formula	space group	case	theory	result
RhMoTiTa	P4mm, #99	-	PET-OMat-S (machine-learned potential)	lowest Γ-point phonon frequency excluding acoustic modes (imaginary reported as negative) 111.9 cm^-1
NaKCsAs	P-3m1, #164	on the lattice of CsKNaP	HSE06	lowest Γ-point phonon frequency excluding acoustic modes (imaginary reported as negative) 30.58 cm^-1
ordered Ti<sub>3</sub>In<sub>0.5</sub>Ga<sub>0.5</sub>	P-6m2, #187	on the lattice of Ti6InBi	PBEsol	lowest Γ-point phonon frequency excluding acoustic modes (imaginary reported as negative) 101.5 cm^-1
alpha-oxygen (O)	-	at 6 GPa	BLYP+D3	lowest Γ-point phonon frequency excluding acoustic modes (imaginary reported as negative) 45.94 cm^-1
BaSnWO6	#149	at the lattice parameters of BaPtWO6	PBEsol	lowest Γ-point phonon frequency excluding acoustic modes (imaginary reported as negative) 76.03 cm^-1; ε<sub>∞</sub> (isotropic average) 4.143; long-wavelength refractive index n<sub>∞</sub> averaged over polarisation directions 2.035; birefringence Δn (n<sub>e</sub> − n<sub>o</sub>) -0.252
ordered Si<sub>2.5</sub>Ge<sub>1.5</sub>C	R3m, #160	at 8 GPa	r2SCAN	lowest Γ-point phonon frequency excluding acoustic modes (imaginary reported as negative) 63.80 cm^-1
Cu<sub>8</sub>Ag	I4/mmm, #139	+1.6% biaxial strain in the (001) plane	PET-OMAD-S (machine-learned potential)	lowest Γ-point phonon frequency excluding acoustic modes (imaginary reported as negative) 63.37 cm^-1
PdAl	P213	+2% biaxial strain in the (001) plane, other dimensions held	PET-MAD-S 1.6 (machine-learned potential)	lowest Γ-point phonon frequency excluding acoustic modes (imaginary reported as negative) 110.5 cm^-1
Zn<sub>4</sub>BeSe<sub>2</sub>Te<sub>3</sub>	Cm, #8	-	PBEsol	lowest Γ-point phonon frequency excluding acoustic modes (imaginary reported as negative) 46.53 cm^-1
ScLaCuGa	F-43m	-	PET-MAD-S 1.6 (machine-learned potential)	lowest Γ-point phonon frequency excluding acoustic modes (imaginary reported as negative) 37.41 cm^-1
Zn<sub>2</sub>Au<sub>4</sub>HfMg	P4/mmm, #123	-	MACE-MPA-0 (machine-learned potential)	lowest Γ-point phonon frequency excluding acoustic modes (imaginary reported as negative) 21.18 cm^-1
Cu<sub>2</sub>LaSrP<sub>2</sub>	P-3m1, #164	-	PBEsol	lowest Γ-point phonon frequency excluding acoustic modes (imaginary reported as negative) 101.6 cm^-1; phonon-limited basal-plane resistivity at 300 K 32.88 μΩ cm; c-axis ρ<sub>e</sub>-ph at 300 K 510.2 μΩ cm; e-ph coupling constant 0.280; electronic mean free path at T = 300 K 6.319 nm